formula, method, remark, result
Mo3Ga(100) (Pm-3n) contact to SiO2(001) (I-42d), r2SCAN+rVV10 with HSE06 band edges, this method failed a lab check: a barrier's change between two metals on one substrate, barrier height ΦBn 3.06 eV; barrier height ΦBp 4.77 eV
ThRh3(110) (Pm-3m) on HgCdO2(11-1) (C2/m), r2SCAN+rVV10, this method failed a lab check: work of separation, separation work 2.82 J m-2
CaSnO3(010) (Pnma) on CaMg2Sb2(0001) (P-3m1), r2SCAN+rVV10 with HSE06 band edges, -, valence band offset Ev(film) − Ev(substrate) -3.53 eV; conduction band offset Ec(film) − Ec(substrate) -0.50 eV
"SrZr0.25Ge0.75O3/Sr0.5Pb0.5TiO3 heterojunction, strained to SrTiO3 (001)", a dielectric-dependent hybrid+SOC, -, valence band offset Ev(first layer) − Ev(second layer) -1.130 eV; calculated band gap of the first layer 4.688 eV; calculated band gap of the second layer 2.535 eV
film of Pd(001) on BeO(10−10) (wurtzite structure), r2SCAN+rVV10, -, interlayer distance at the interface 2.25 Å
F-43m GaP(110) on R3m BaTiO3(11-20), r2SCAN+rVV10, -, separation work 1.25 J m-2; shortest nearest-neighbour distance across the interface 1.97 Å; dipole potential step across the interface 2.18 eV
crystalline NbZrN2 on amorphous HfO2 with 2 O/nm² between them, r2SCAN with HSE06 band edges, a learned potential made the glass; doubtful, barrier height ΦBp 3.727 eV
MoSi2(001) (I4/mmm) on AlSb(110) (F-43m), r2SCAN+rVV10, -, shortest nearest-neighbour distance across the interface 2.46 Å; dipole potential step across the interface -0.09 eV